Simulation summary

With r2SCAN+rVV10//rev-vdW-DF2, we obtain for Ru(acac)2 → Ru(acac) + acac (all species adsorbed on Ru(0001)) (acac: acetylacetonate) (remark: the same calculation in rev-vdW-DF2 missed its lab check) a forward activation barrier from the adsorbed reactant of 0.91 eV. Calculations on the reaction Mo(C6H6)2* → Mo(cyclo[CCHCHCHCHCH])(C6H6)* + H* on Mo(110) with optB88-vdW//rev-vdW-DF2 (remark: the same calculation in rev-vdW-DF2 missed its lab check) yield a forward activation barrier from the adsorbed reactant of 0.69 eV and an apparent activation barrier, referenced to the gas-phase reactant of -1.19 eV.